DFT results

## Li4SnSe4 (Pnma)
r²SCAN+rVV10 results
bulk modulus: 30 GPa

## ZnF2 (Pbcn)
hybrid DFT (HSE06) results
computed least direct gap: 6.28 eV
measured: ZnF2 (P42/mnm): band gap 7.0 eV

## ZnCu4Pt3 (Immm)
DFT (r2SCAN) results
volume: 13.2 Å³ per atom

## Ti3Nb2B6 (Cmmm)
DFT (r2SCAN) results
mean ε2 of the transitions between bands from 800 to 2500 nm: 23.9
mean absorption of a small sphere in water from 700 to 1350 nm: 5.8 μm² per μm³
mean absorption of a small sphere in water from 400 to 700 nm: 11.7 μm² per μm³

## Sb3SeS3 (P-1)
r²SCAN+rVV10 results
volume: 27.6 Å³ per atom

## Ag2BeSnTe4 (I-42m)
r²SCAN+rVV10 results
volume: 29.8 Å³ per atom

## CdZn2O3 (Cc)
hybrid DFT (HSE06) results
computed least direct gap: 1.72 eV

## Bi2InS4 (R-3m)
r²SCAN+rVV10 results
density: 6.26 g/cm³
energy above competing phases: 125 meV/atom
cohesive energy: 3.29 eV/atom
states at Fermi level: 0.67 per eV per atom